| formula | symmetry | functional | volume [Å^3/atom] |
|---|---|---|---|
| trigonal ZrSnSe₄ | P3̄m1, No. 164 | PBE+D3(BJ) | 24.9 |